Simulation summary

Cu₃(AsO₄)₂ (001) surface [P-1]
functional: r²SCAN
adsorption energy of H by r2SCAN: -1.08 eV

ErAgSn (10-12) surface [P6₃mc]
functional: r²SCAN
adsorption energy of H by r2SCAN: -0.93 eV
adsorption energy of Cl by r2SCAN: -2.96 eV
adsorption energy of H less that of Cl by r2SCAN: 2.03 eV